Calculated properties

vanadyl molybdate (VMoO5) in P4/n, No. 85; r²SCAN+rVV10; average voltage vs. Li down to 0.05 V 1.39 V; specific capacity Q for Li at potentials ≥ 0.05 V 1181 mAh/g; ΔV/V0 after Li uptake to a lower cutoff of 0.05 V 65 %
PaUTiO6 in P-1, No. 2; r2SCAN meta-GGA; average voltage vs. Li down to 0.05 V 0.27 V; specific capacity Q for Li at potentials ≥ 0.05 V 510 mAh/g; ΔV/V0 after Li uptake to a lower cutoff of 0.05 V 77 %
Cr3Zr4S8 in P-3m1; r2SCAN meta-GGA; average voltage vs. Li down to 0.05 V 0.88 V; specific capacity Q for Li at potentials ≥ 0.05 V 552 mAh/g; ΔV/V0 after Li uptake to a lower cutoff of 0.05 V 85 %
Ti4NbO5 in C2/m; r2SCAN meta-GGA; average voltage vs. Li down to 0.05 V 0.40 V; specific capacity Q for Li at potentials ≥ 0.05 V 539 mAh/g; ΔV/V0 after Li uptake to a lower cutoff of 0.05 V 63 %
fergusonite YNbO4 in C2/c; r2SCAN meta-GGA; average voltage vs. Li down to 0.05 V 0.76 V; specific capacity Q for Li at potentials ≥ 0.05 V 545 mAh/g; ΔV/V0 after Li uptake to a lower cutoff of 0.05 V 56 %
octalithium stannate (Li8SnO6) in R-3, No. 148, metal: Li, role: anode; r2SCAN meta-GGA; average voltage vs. Li down to 0.05 V 0.88 V; specific capacity Q for Li at potentials ≥ 0.05 V 818 mAh/g; ΔV/V0 after Li uptake to a lower cutoff of 0.05 V 83 %
YScS3 in Pnma, No. 62; r²SCAN+rVV10; average voltage vs. Li down to 0.05 V 0.51 V; specific capacity Q for Li at potentials ≥ 0.05 V 466 mAh/g; ΔV/V0 after Li uptake to a lower cutoff of 0.05 V 49 %
LaSc2S4 in Cmcm, No. 63; r²SCAN+rVV10; average voltage vs. Li down to 0.05 V 0.34 V; specific capacity Q for Li at potentials ≥ 0.05 V 450 mAh/g; ΔV/V0 after Li uptake to a lower cutoff of 0.05 V 61 %